DFT results

According to r2SCAN+rVV10, an isolated Ta atom on a single WS2 layer has a nearest-neighbor S distance at the saddle point of the minimum-barrier hop of 2.50 Å, a height h at the TS of the most favorable hop, above the top atom of the clean surface of 1.80 Å, an atoms-in-molecules (AIM) charge at the saddle point of the minimum-barrier hop of 0.73 e and an adatom spin moment magnitude (Hirshfeld) at the lowest-barrier hopping saddle point of 3.40 μB.